DFT results

A (100)-oriented surface of LiO2RbZn (I-4m2) (7.0 Å thick) was studied in HISS, where its EA equals 1.9 eV.